DFT results

With r²SCAN, we obtain for Sr2ZnSe3O9 (P-1, no. 2) a mean electron mass of 4.30 m_e.
With r2SCAN+rVV10, we obtain for AuYSrTe2S (Cmcm, no. 63) a mean electron mass of 0.64 m_e.
Calculations on MgZn2As2O8 (P21/c, no. 14) with r²SCAN yield a mean electron mass of 0.40 m_e.
With r2SCAN+rVV10, we obtain for ZrLiKCl6 (P-31c, no. 163) a mean electron mass of 21.00 m_e.
Calculations on TiPO4F (C2/c, no. 15) with r²SCAN yield a mean electron mass of 2.90 m_e.
With r2SCAN+U, we obtain for TiCrF5 (C2/m, no. 12) a mean electron mass of 8.90 m_e.
Calculations on MoV2TaO6 (R3, no. 146) with r2SCAN+U yield a mean electron mass of 3.40 m_e.
Calculations on BaZrMoN4 (P21/m) with r²SCAN yield a mean electron mass of 1.30 m_e.
Calculations on VPaKO5 (C2/c, no. 15) with r²SCAN yield a mean electron mass of 4.30 m_e.
Calculations on Ba4MnTaO8 (Cmmm) with r2SCAN+U yield a mean electron mass of 1.40 m_e.
With r²SCAN, we obtain for Sr2AmNbO6 (P21/c) a mean electron mass of 3.80 m_e.
With r2SCAN+rVV10, we obtain for SnPb2CaBr8 (P2/m, no. 10) a mean electron mass of 0.78 m_e.
Calculations on Rb2SbCl3F2 (P-1, no. 2) with r2SCAN+rVV10 yield a mean electron mass of 1.20 m_e.
With r²SCAN, we obtain for PbNaCsF6 (P312, no. 149) a mean electron mass of 1.40 m_e.
Calculations on FrLa3F10 (Fm-3m) with r²SCAN yield a mean electron mass of 5.80 m_e.
With r²SCAN, we obtain for CuYCaSeS2 (Cmcm, no. 63) a mean electron mass of 0.78 m_e.
With r2SCAN+U+rVV10, we obtain for NH4MnCl3 (P21/c, no. 14) a mean electron mass of 8.60 m_e.
With r2SCAN+rVV10, we obtain for GaH2Br5 (P1, no. 1) a mean electron mass of 0.87 m_e.
Calculations on C16H8F6 (C2/c) with r2SCAN+rVV10 yield a mean electron mass of 3.80 m_e.
Calculations on Li3WP2O8 (C2/m, no. 12) with r2SCAN+U yield a mean electron mass of 3.20 m_e.
Calculations on Ni7Sr9O21 (R-3c, no. 167) with r2SCAN+U yield a mean electron mass of 14.00 m_e.
Calculations on C14H9N3O3 (P21, no. 4) with r2SCAN+rVV10 yield a mean electron mass of 11.00 m_e.
With r²SCAN, we obtain for BaB2S4 (Cc, no. 9) a mean electron mass of 1.30 m_e.
Calculations on Ni5Ta3Sb5 (C2, no. 5) with r²SCAN yield a mean electron mass of 0.80 m_e.
Calculations on InBaIO6 (P312, no. 149) with r²SCAN yield a mean electron mass of 0.55 m_e.
With r2SCAN+rVV10, we obtain for Cu3CsS2 (P-3m1, no. 164) a mean electron mass of 0.45 m_e.
Calculations on MnCaF4 (P4/nbm, no. 125) with r2SCAN+U yield a mean electron mass of 0.56 m_e.
Calculations on Sc3OCl7 (P3m1) with r2SCAN+rVV10 yield a mean electron mass of 2.60 m_e.
Calculations on Bi2O2ICl (P4mm, no. 99) with r2SCAN+rVV10 yield a mean electron mass of 0.39 m_e.
Calculations on FrAg3S2 (P-3m1) with r2SCAN+rVV10 yield a mean electron mass of 0.55 m_e.
With r2SCAN+U, we obtain for MnBaF6 (R-3m, no. 166) a mean electron mass of 3.70 m_e.
With r2SCAN+rVV10, we obtain for C2H6ClN5O4 (P-1) a mean electron mass of 4.30 m_e.